First-principles data

Within r²SCAN, amorphous LaAlO3 with one added Ru atom (charge: +2, configurational average over supercells) (remark: a learned potential made the glass) is found to have a strain energy of the glass (at the transition state of migration) of 3.95 eV.